First-principles data

| formula | space group | case | method | single-axis instantaneous local moment (frontier-band DMFT) [Bohr magnetons] |
|---|---|---|---|---|
| α-Sr₂CrO₄ | I4/mmm, tetragonal | bands: r2scan, kelvin: 600 | r2SCAN+DMFT on the frontier bands at 600 K | 1.98 |